NaCa3Rh3H12 in R-3m by r2SCAN => density 4.11 g/cm³, cohesive energy 3.33 eV/atom, states at Fermi level 0.097 per eV per atom